DFT results

compound  space group  functional  electron effective mass [m_e]
BiK2LiF6  R-3  HSE  1.61